Simulation summary

[PBEsol on HSE06 geometries] zinc-blende SiGe (F-43m), Au on Si's site, an ordered alloy, charge +1, spin 1, about C1 symmetry (remark: the ground state is unsure): net spin on all the Au atoms = 0.26 electrons, net spin on all the Ge atoms = 1.08 electrons, net spin on all the Si atoms = 0.66 electrons
[DD-PBE0 on HSE06 geometries] Si, Au_{Si}–Ga_{Si} center, charge state 0, S = 1, approximately C_3v symmetry (remark: the ground state is unsure): net spin on all the Au atoms = 0.31 electrons, net spin on all the Ga atoms = 0.03 electrons, net spin on all the Si atoms = 1.66 electrons